A surface O atom (bonded to H and Si, and to Hf of the adsorbate; level with the adsorbate-free surface's top heavy atom) beside the adsorbed product of the step Hf-O-H* + SiH3(NiPr2) → Hf-O-SiH3* + HNiPr2 (earlier: HfCl4 binds at O-H and loses Cl as HCl, then H2O replaces the grafted group's Cl with OH, releasing HCl (three times)) on (101)-oriented α-cristobalite SiO₂ with a single-silanol surface concentration of 4.9 × 10¹⁴ cm⁻² (adsorbed at an areal density of 0.61/nm²) was studied in r2SCAN+rVV10 (remark: the product may have lower forms), where its internuclear distance of the oxygen-hydrogen bond equals 0.97 Å, its internuclear distance of the oxygen-silicon bond equals 1.67 Å and its O–Hf bond length to the adsorbate equals 2.35 Å.